When La3Cu4 (space group Cmcm) is calculated with r²SCAN, the net spin moment is 0.00 μB/atom.
We ran r²SCAN+rVV10 on BiScS3 (space group R3c) (remark: with spin-orbit coupling) and found that its decomposition energy (negative if stable) is 48 meV per atom.
When InGe2SbTe5 (space group P3m1) is calculated with HSE06 with spin-orbit coupling, the theoretical band gap is 0.27 eV.
When a pyrite-type OsS2(111) slab (space group Pa-3) is calculated with r²SCAN+rVV10, the γ_surf is 2.10 J m-2.